DFT results

According to r2SCAN, monoclinic Sr3BiMnFeSb2O12 (Cc) has a maximum altermagnetic spin splitting of 0.23 eV, an avg. altermagnetic splitting ΔE_avg of 0.060 eV and an energy by which the lowest altermagnetic ordering is favored over its best non-AM competitor of 11.7 meV per magnetic atom.